the second intermediate in the aqueous cleavage of the Mo-O bond of MoO2(OH)-OMoO2OH (a cluster model of MoO3) by HF2⁻ (3 further explicit waters, etchant at 1 mol/L, a path on which the metal first binds the new group; at this point: with the bond whole and a new group other than water on the metal) was studied in ωB97M-V/SMD//B3LYP-D4, where its Mo-O Wiberg bond order (bond to the leaving group) equals 0.68, its intrinsic atomic orbital charge on the central Mo equals 1.94 e and its intrinsic atomic orbital charge on the leaving O equals -0.83 e.